Calculated properties

Calculations on one Cl atom replacing one O atom in amorphous Ga-Zn oxide (Ga:Zn atomic ratio 1:1) (O site, original bond lengths 1.79 Å (Ga), 1.90 Å (Zn), 1.95 Å (Zn)) with HSE06 (remark: a learned potential made the glass; not checked against measurements; one site in one model; the ion has left its site, so it's more like an interstitial near a neutral vacancy) yield a charge-state transition level (+/−) under the CBM of 0.33 eV.
Calculations on fluorine substituting for oxygen in amorphous InGaZnO4 generated with a cooling rate of 270 K/ps (originally four-coordinate O site, 1.84 Å to Ga, 2.05 Å to Zn, 2.14 Å to In, 2.18 Å to Zn, Fermi level at the bottom of the conduction band, ½F2 and ½O2 as references) with HISS (remark: a learned potential made the glass; not checked against measurements; one site in one model) yield a defect formation energy E^f[X^q] for q = +1 of 0.00 eV and a defect formation energy E^f[X^q] for q = -1 of 1.10 eV.
Calculations on intact adsorbed RuO4 on clean W(110) surface (0.88 nm⁻² coverage) with r2SCAN on r2SCAN+rVV10 geometries (remark: partly dissociated, with a bond stretched by over 18%; at best metastable, as a reacted form is lower) yield a Φ (with adsorbate) of 5.08 eV.
Calculations on wurtzite ZnS with Mg on 8.33% of the cation sites (stress-free, one quasi-random Zn44Mg4S48 cell) with r2SCAN+rVV10 yield a mean Born effective charge of Zn, ⊥ c of 1.92 e, a Z*33(Zn), mean, with axis 3 along c of 2.01 e, a mean Born effective charge of Mg, ⊥ c of 1.94 e, a Z*33(Mg), mean, with axis 3 along c of 2.03 e, a mean Born effective charge of S, ⊥ c of -1.92 e and a Z*33(S), mean, with axis 3 along c of -2.02 e.
Calculations on gaseous SiFBr2I (name: dibromofluoroiodosilane) with B2GP-PLYP-D3(BJ)//ωB97X-D3(BJ) yield an IE_v of 10.11 eV and an adiabatic ionization energy of 9.84 eV.
With transition-state theory on optB88-vdW//r2SCAN+rVV10, we obtain for the reaction N-[C2H6ClSi]* + HfCl4 → N-HfCl3* + [C2H6ClSi]Cl at a full inhibitor layer of dichlorodimethylsilane (bound by SiMe2Cl2 + H* → SiC2H6Cl* + HCl; 2.6 per nm²), less one molecule per cell, on amorphous Si3N4 film surface with NH2 and NH site densities of 4.3 and 4.3 nm⁻², respectively (supercell area 1.16 nm², p_gas = 10 Pa) (remark: not checked against measurements; an unconfirmed saddle; its edge-sharing tetrahedra may be unusually reactive; one patch of a glass that a learned potential made; the slab has a lower form; with estimated vibrations) a log10 of the net rate per site in s⁻¹ at 150 °C, ignoring competing reactions of -28.3, a log10 of the net rate per site in s⁻¹ at 250 °C, ignoring competing reactions of -20.4 and a log10 of the net rate per site in s⁻¹ at 350 °C, ignoring competing reactions of -16.5.
With transition-state theory on optB88-vdW//r2SCAN+rVV10, we obtain for the reaction [C4H9S]* + Hf(NEtMe)4 → NEtMe* + [C4H9S]Hf(NEtMe)3 (Hf(NEtMe)4 = tetrakis(ethylmethylamido)hafnium) at a full inhibitor layer of butanethiol (bound by BuSH → C4H9S* + ½ H2; 5.7 per nm²), less one molecule per cell, on clean Ru(0001) surface (supercell area 1.57 nm², p_gas = 10 Pa) (remark: not checked against measurements; from a constrained structure, not a true saddle; the final products' energy is unknown; with estimated vibrations) a log10 of the net rate per site in s⁻¹ at 150 °C, ignoring competing reactions of -62.0, a log10 of the net rate per site in s⁻¹ at 250 °C, ignoring competing reactions of -51.5 and a log10 of the net rate per site in s⁻¹ at 350 °C, ignoring competing reactions of -44.3.
With ωB97M(2)//PBE0-D3(BJ), we obtain for the gas-phase reaction Hf(NMe2)3(StBu) → Hf(NMe2)3(SH) + Me2C=CH2 (remark: not checked against measurements) a ΔrH(298 K) of 67.9 kJ mol⁻¹.
With ωB97M-V//ωB97X-D3(BJ), we obtain for the gas-phase dissociation SiH(OEt)⁺ → Si(OEt)⁺ + H (remark: not checked against measurements) a reaction energy for dissociation at 0 K of 0.82 eV.
Calculations on a neutral V atom interacting with a neutral Au atom in vacuum (pair energy minus the sum of the isolated-atom energies, lowest state found) with scalar-relativistic MP2 (remark: not checked against measurements; less sure, as one determinant describes the pair poorly) yield an E_int at R = 1.5 Å of 14.29 eV.
With r2SCAN + Landauer transport, we obtain for the bcc-Mo Σ11[1-10](332) STGB with Ti impurities (dopant on Mo site, 1.07 dopant atoms/nm²) (remark: this method missed its lab check on pure metals' clean boundaries; the solute hardly binds there; the solute's site lies off the boundary plane; may not be converged) a solute contribution to the specific grain boundary resistance of -0.023 fΩ m², an area-specific resistance of 0.892 fΩ m², an average reflection probability R of 51.8 % and a Landauer conductance per unit cross-sectional area of 0.5806 ×10¹⁵ S/m².
With one-shot HSE06 on r2SCAN+rVV10 orbitals and geometries, we obtain for a freestanding HfO2 membrane with (111) faces and 3 cation layers, derived from the polar oIII polymorph (Pca2_1) (Ps along c, 1 × (F⁻ adsorbed on the + face, F replacing O on the − face) per cell of area 45 Å²) (remark: not checked against measurements) a surface energy σ (mean of both faces, relative to the crystal and free HF and H2O at 0 K) of 0.79 J/m2, an energy above the monoclinic bulk (space group P21/c), with HF and H2O referenced to the free molecules at 0 K of 442.3 meV per cation, an energy of the parent bulk crystal relative to the bulk monoclinic (P21/c) phase of 71.9 meV per cation, a ΔE_rxn per surface charge pair for bare slab + HF → modified slab + H2O of -2.786 eV and a change in ionization potential relative to the bare film (from the bulk VBM, averaged over both surfaces) of 0.23 eV.
With PBEsol, we obtain for rutile-type TiO2 with 1 Al and 1 Ta substituted on the Ti sublattice per 8-formula-unit cell (most energetically favorable configuration examined, (110) film with -2% biaxial misfit strain, symmetry Cm, ideal rutile parent-cell axes a ≤ b) (remark: not checked against measurements; for one orientation of the dopants; undoped rutile TiO2 comes out much too soft; includes local shifts around the defects) a mean Ti polar displacement ⟨ua⟩ of 0.024 Å, an average polar shift of Ti in the b direction of 0.024 Å and an average c-axis polar displacement of titanium atoms of 0.025 Å.
With RPBE//rev-vdW-DF2, we obtain for the reaction Al(Me-amd)(CH3)2* → Al(CH3)2* + Me-amd* on Rh(111) (Me-amd: N,N'-dimethylacetamidinate) a forward activation barrier from the adsorbed reactant of 0.27 eV and a TS energy vs. gas-phase reactant of 0.15 eV.
Calculations on RuO4 adsorbed on a full inhibitor layer of ethanol (bound by EtOH → C2H5O* + ½ H2; 4.7 per nm²) on clean Cu(111) surface (supercell area 1.48 nm², p_gas = 10 Pa) with transition-state theory on rev-vdW-DF2//r2SCAN+rVV10 (remark: not checked against measurements; the inhibitors move aside, over an unknown barrier; with estimated vibrations) yield a log10 of the equilibrium fractional coverage by the intact molecule at 250 °C, ignoring reactions of 0.0.
Calculations on Gd-doped layered hexagonal Al0.67Sc0.33N (16.7% of cation sites, layers held flat) (relaxed lattice parameters and positions (zero stress), one Al24Sc16Gd8N48 SQS, no configurational averaging) with r2SCAN+rVV10 yield an effective coordination number of Al of 4.0, an average bond length of Al of 1.976 Å, an effective coordination number of Sc of 4.7, an average bond length of Sc of 2.139 Å, an effective coordination number of Gd of 4.8 and an average bond length of Gd of 2.284 Å.